{"compound": "Zr3NiAgCuAl3", "space_group": "P-6, #174", "method": "PBEsol", "K0 [GPa]": 134}
{"compound": "AgTlSSe", "space_group": "I212121", "method": "HSE06", "formation energy from the elements [eV per atom]": -0.25}
{"compound": "RhPt3", "space_group": "Pm-3m, #221", "method": "HSE06", "remark": "without LO-TO splitting", "top zone-centre optical mode [cm⁻¹]": 208}
{"compound": "TiTa2C2", "space_group": "Immm, #71", "method": "PBEsol", "K0 [GPa]": 229}
{"compound": "SrLaAg2Sn2", "space_group": "P-3m1, #164", "method": "LDA", "DOS near EF (about ±0.2 eV) [states/eV per atom]": 0.586}
{"compound": "Co6ZnGaSn4", "space_group": "P6/mmm, #191", "method": "LDA (VWN)", "DOS near EF (about ±0.4 eV) [states/eV per atom]": 1.134, "spin polarisation of the electronic states near the Fermi level [%]": -41.47, "maximum site-projected spin moment [μ_B]": 0.684}
{"compound": "ordered Cs0.5K0.5AgO2", "space_group": "C2, #5", "method": "r²SCAN", "calculated energy gap [eV]": 1.57}
{"compound": "BeTe", "space_group": "P42/mnm", "method": "PBEsol", "vt (polycrystal) [km s⁻¹]": 2.212, "Debye characteristic temperature from elastic data [K]": 258.1}